Simulation summary

crystal & method & remark & result \\
\hline
fcc Cu(111) deposited on tetragonal ZnCN$_{2}$(110) & r2SCAN+rVV10 & - & shortest distance across 2.02 Å; interface dipole -0.471 eV \\
AlP(110) contacted by Na & r2SCAN with HSE06 band edges & this method failed a lab check: a barrier's change between two contacts on one III–V crystal; this method failed a lab check: a barrier's change between two nitrides or other such compounds on Si or Ge & electron barrier 0.454 eV; hole barrier 1.80 eV \\
hexagonal Ru$_{7}$B$_{3}$(0001) deposited on face-centered cubic Pd(111) & r2SCAN+rVV10 & - & work of separation 4.34 J/m²; shortest distance across 2.50 Å; contact potential -0.621 eV \\
matlockite-type CaHBr(001)/tetragonal AgInSe$_{2}$(103) heterojunction & r2SCAN+rVV10 with HSE06 band edges & - & valence offset (film less substrate) -1.24 eV; conduction offset (film less substrate) 3.03 eV \\